Calculated properties

Rh₂BiTe₂ (space group No. 194) | r2SCAN+rVV10 (remark: metallic, and in good metals electrons carry most of the heat) | B/G 2.32 | longitudinal sound velocity 3.30 km/s | transverse elastic wave velocity vt 1.73 km/s | Debye velocity 1.93 km/s | Debye temperature 202 K | κL,min 0.47 W/(m K)